| formula | space group | system | method | remark | highest power factor over relaxation time (300 K) [×10¹⁰ W/(m K² s)] | highest power factor over relaxation time (600 K) [×10¹⁰ W/(m K² s)] | highest power factor over relaxation time (900 K) [×10¹⁰ W/(m K² s)] |
|---|---|---|---|---|---|---|---|
| V2Ca2BaO8 | #148 | conduction-band electrons | HSE06 + SOC | The electrons are so heavy that they may hop rather than move in bands, which the calculation assumes | 12 | 12 | 11 |